Compound; Case; Method; Remark; Harmonic frequency [cm^-1]
amorphous SiO2 surface carrying 4.1 × 10¹⁴ OH/cm²; band of the torsion of OH bonded to Si (one mode per cell) at the reacting site before the step O-H* + Si(nPr)(OMe)3 → O-Si(OMe)3* + C3H8, cell covering 1.5 square nanometres; rev-vdW-DF2; "such values missed their lab check in r2SCAN+rVV10; one small patch, and a learned potential made the glass; less sure, as it couples to atoms that were held"; 508